Computed values

aqueous [ZnF2(H2O)4] complex, octahedral, singlet by ωB97M-V/SMD//B3LYP-D4 with 12 explicit outer waters → total intrinsic atomic orbital (IAO) charge on the outer waters -0.01 e
[Bi(NH3)(H2O)7]³⁺(aq), dodecahedral, singlet by ωB97M-V/SMD//B3LYP-D4 with 12 explicit outer waters → total intrinsic atomic orbital (IAO) charge on the outer waters 0.71 e
aqueous [Fe(C6H4O2)(OH)(H2O)3], octahedral, sextet, ligand bound by 2 phenolic O; ligand, in any protonation state: catecholate by ωB97M-V/SMD//B3LYP-D4 with 12 explicit outer waters → total intrinsic atomic orbital (IAO) charge on the outer waters -0.04 e
[Bi(C3H4N2)(OH)(H2O)5]²⁺(aq), pentagonal bipyramidal, singlet, ligand bound by 1 ring N, protonated at ring N; ligand, in any protonation state: imidazole by ωB97M-V/SMD//B3LYP-D4 with 12 explicit outer waters → total intrinsic atomic orbital (IAO) charge on the outer waters 0.34 e
aqueous [Ru(C2H7NO)2(H2O)2]³⁺, octahedral, doublet, ligand bound by 2 alcohol OH and 2 amine N, protonated at coordinated alcohol O ×2; ligand, in any protonation state: ethanolamine by ωB97M-V/SMD//B3LYP-D4 with 12 explicit outer waters (remark: a structure keeps a stray imaginary mode) → total intrinsic atomic orbital (IAO) charge on the outer waters 0.68 e
aqueous-phase [Al(C5H8NO4)(OH)(H2O)4]+, octahedral, singlet, ligand bound by 1 carboxyl O, protonated at amine N; ligand, in any protonation state: L-glutamate by ωB97M-V/SMD//B3LYP-D4 with 12 explicit outer waters → total intrinsic atomic orbital (IAO) charge on the outer waters 0.15 e
aqueous [Bi(HO2)2(H2O2)(OH)(H2O)] complex, square pyramidal, singlet, ligand bound by 2 O and 1 OH, protonated at O ×3 and coordinated O; ligand, in any protonation state: peroxide by ωB97M-V/SMD//B3LYP-D4 with 12 explicit outer waters → total intrinsic atomic orbital (IAO) charge on the outer waters 0.01 e
aqueous-phase [Zn(C5H8NO2)(H2O)4]+, octahedral, singlet, ligand bound by 1 amine N and 1 carboxyl O; ligand, in any protonation state: L-prolinate by ωB97M-V/SMD//B3LYP-D4 with 12 explicit outer waters → total intrinsic atomic orbital (IAO) charge on the outer waters 0.26 e
[Cr(C5H7O2)(H2O)4]²⁺(aq), octahedral, quartet, ligand bound by 2 carbonyl O; ligand, in any protonation state: acetylacetonate by ωB97M-V/SMD//B3LYP-D4 with 12 explicit outer waters → total intrinsic atomic orbital (IAO) charge on the outer waters 0.62 e
aqueous-phase [Pt(NO3)(H2O)3]+, square planar, singlet, ligand bound by 1 O; ligand, in any protonation state: nitrate by ωB97M-V/SMD//B3LYP-D4 with 12 explicit outer waters → total intrinsic atomic orbital (IAO) charge on the outer waters 0.46 e
aqueous-phase [Cr(C2H6O7P2)(H2O)4]+, octahedral, quartet, ligand bound by 2 phosphoryl O, protonated at alcohol O and phosphoryl O ×2; ligand, in any protonation state: 1-hydroxyethane-1,1-diphosphonate by ωB97M-V/SMD//B3LYP-D4 with 12 explicit outer waters → total intrinsic atomic orbital (IAO) charge on the outer waters 0.52 e
[Ba(NH3)(H2O)8]²⁺(aq), capped square antiprismatic, singlet by ωB97M-V/SMD//B3LYP-D4 with 12 explicit outer waters → total intrinsic atomic orbital (IAO) charge on the outer waters 0.50 e